Computed values

HSE06 at r2SCAN's lattice run on diamond cubic silicon in Fd3̄m, substitutional tin atom paired with an interstitial nitrogen atom, charge 0, Cs symmetry, local vibrational mode: the highest of 3 finished: harmonic wavenumber (64-site cell, one k-point) = 937 cm-1